## SnPbZrTiO6 (Pmm2)
PBEsol results
remark: doubtful: the cell and its end members may not have kept one structure
mixing enthalpy with respect to P4mm Pb2ZrTiO6 and P4mm Sn2ZrTiO6: -0.415 meV/atom